[r2SCAN meta-GGA] CoScSb (space group #189): sizes of spin moments (with spin-orbit coupling, Co) = 1.31 μB
[r2SCAN meta-GGA] Y4Ag3Ga (space group R-3m): interband ε2 (3 eV) = 11, interband ε2 (5 eV) = 4.7
[r2SCAN meta-GGA] Ga2ZnAuCa (space group #44): nearest neighbours (Au–Ga) = 2.52 Å, nearest neighbours (Zn–Ga) = 2.55 Å, nearest neighbours (Ga–Ga) = 2.57 Å, nearest neighbours (Ca–Au) = 3.21 Å
[r2SCAN meta-GGA] MnLa3C3 (space group #63): states at the Fermi level per eV per atom of its element (La 5d) = 0.55, states at the Fermi level per eV per atom of its element (La 4f) = 0.063, states at the Fermi level per eV per atom of its element (Mn 3d) = 0.61, states at the Fermi level per eV per atom of its element (C 2p) = 0.15
[r2SCAN shifted to the HSE06 gap] Np2Zr2O5Se2 (space group I4/mmm): refractive index at 589 nm (across c) = 2.55, refractive index at 589 nm (along c) = 2.54
[r2SCAN shifted to the HSE06 gap] YSb5O12 (space group #166): onset of direct absorption at 1 per μm = 4.93 eV, calculated onset above band gap = 0.26 eV, onset of direct absorption at 10 per μm = 4.93 eV, direct absorption at 589 nm = 0.00 per μm, efficiency of an ideal solar cell 0.5 μm thick by direct absorption = 0.0 %
[r2SCAN+rVV10] Eu2TlSe3 (space group #71): mean Bader charge (Tl) = 0.51 e, mean Bader charge (Eu) = 1.59 e, mean Bader charge (Se) = -1.23 e
[r2SCAN meta-GGA] ScMo3B4 (space group Amm2): volume = 10.7 Å³/atom
[r2SCAN meta-GGA] Bi2PdFeZr2 (space group #122): shear modulus = 53.2 GPa, Young's modulus = 140 GPa, Poisson ratio = 0.31, density = 9.96 g/cm³, hydrostatic bulk modulus = 124 GPa, universal anisotropy index = 0.16
[r2SCAN meta-GGA] MgSr2H6 (space group #164): hole mass (in the ab plane) = 2.2 m_e, hole mass (along c) = 0.33 m_e
[r2SCAN+rVV10 shifted to the HSE06 gap] TiH2P2O8 (space group #14): refractive index at 589 nm (at 5° from c) = 1.74, refractive index at 589 nm (along b) = 1.77, refractive index at 589 nm (nearly perpendicular to the bc plane) = 1.80
[r2SCAN meta-GGA] NpMg3Cs2F12 (space group #166): net moment = 0.00 μB/atom
[r2SCAN meta-GGA] Zr5HfN4 (space group #12): mean Bader basin volume (Hf) = 11.0 Å³, mean Bader basin volume (Zr) = 16.8 Å³, mean Bader basin volume (N) = 12.4 Å³
[r2SCAN+rVV10] La2GeTe (space group Pmmn): reflectance (450 nm) = 35 %, reflectance (550 nm) = 34 %, reflectance (633 nm) = 35 %, reflectance (650 nm) = 35 %
[r2SCAN meta-GGA] Ca3Mg9Pd2 (space group Immm): interband ε2 (0.5 eV) = 108, interband ε2 (0.75 eV) = 50, interband ε2 (1 eV) = 28, interband ε2 (1.25 eV) = 18, interband ε2 (1.5 eV) = 12, interband ε2 (2 eV) = 6.2
[r2SCAN meta-GGA] Ni2BaAsP (space group #107): colour CIELAB (L*) = 64, colour CIELAB (a*) = 2, colour CIELAB (b*) = 2, colour CIELAB (C*) = 3
[r2SCAN meta-GGA] CaNiZn (space group C2/m) (remark: metallic, and in good metals electrons carry most of the heat): bulk over shear modulus = 2.20, longitudinal sound speed = 4.35 km/s, transverse sound speed = 2.31 km/s, mean sound speed = 2.58 km/s, Debye temperature = 286 K, minimum lattice thermal conductivity = 0.69 W/(m K)
[r2SCAN meta-GGA] CoRuSi (space group P4/nmm): resistivity times mean free path along worst axis = 27.3 ×10⁻¹⁶ Ω m²
[r2SCAN meta-GGA] ThSiS (space group #139): reflectance (450 nm) = 37 %, reflectance (550 nm) = 38 %, reflectance (633 nm) = 37 %, reflectance (650 nm) = 36 %
[HSE06 hybrid DFT] NaZn4Sb3 (space group P63/mmc): calculated band gap = 0.00 eV
[r2SCAN meta-GGA] AgMgS2O8 (space group #2): gap slope with pressure = -6.2 meV/GPa, calculated gap slope with log volume = 0.18 eV, calculated least direct gap slope with log volume = 0.37 eV, log moment slope with log volume = -0.12, hydrostatic bulk modulus = 29.0 GPa
[r2SCAN+rVV10] Ba2Pd2Al (space group R-3m): absorption of a small sphere in water (400 to 700 nm) = 30 μm²/μm³, absorption of a small sphere in water (700 to 1350 nm) = 7.6 μm²/μm³
[r2SCAN+U] GaNbVO6 (space group P42nm): net moment = 0.00 μB/atom
[r2SCAN+rVV10] BiCdO2At (space group P21/m): mean Bader charge (Bi) = 1.78 e, mean Bader charge (Cd) = 1.18 e, mean Bader charge (O) = -1.23 e, mean Bader charge (At) = -0.50 e
[r2SCAN meta-GGA] RhRuYP2 (space group #119): permittivity at 633 nm (ε1) = 0.43, permittivity at 633 nm (ε2) = 17
[r2SCAN meta-GGA] Y2C (space group #227): field gradient Vzz (Y) = -1.34 ×10²¹ V/m², field gradient's asymmetry (Y) = 0.00, field gradient Vzz (C) = -0.72 ×10²¹ V/m², field gradient's asymmetry (C) = 0.00
[r2SCAN meta-GGA] GaYSr2S5 (space group #36): electrons per atom (filled shells, Y 4d) = 1.8, electrons per atom (filled shells, Ga 4s) = 1.0, band centre from the valence band top (filled shells, Ga 4s) = -7.33 eV, electrons per atom (filled shells, Ga 4p) = 1.7, electrons per atom (filled shells, S 3p) = 5.0, band centre from the valence band top (filled shells, S 3p) = -1.62 eV
[r2SCAN meta-GGA] MnCoAl2 (space group P4/mmm): shear modulus = 98.5 GPa, Young's modulus = 236 GPa, Poisson ratio = 0.20, density = 5.58 g/cm³, hydrostatic bulk modulus = 128 GPa, universal anisotropy index = 1.2
[r2SCAN meta-GGA] MgAlGe (space group Pnma): width of hyperbolic range = 0.00 eV, mean interband ε2 from 800 to 2500 nm = 49
[r2SCAN meta-GGA] RhCoKSe3 (space group #11): electron mass (at 3° from [101]) = 1.4 m_e, electron mass (along b) = 8.8 m_e, electron mass (at 4° from [10−1]) = 17 m_e
[r2SCAN meta-GGA] Ga3Cu4Sc2 (space group #64): interband ε2 (3 eV) = 11, interband ε2 (5 eV) = 9.2
[r2SCAN+rVV10] CaSn2O3 (space group Pnma): bulk modulus = 32 GPa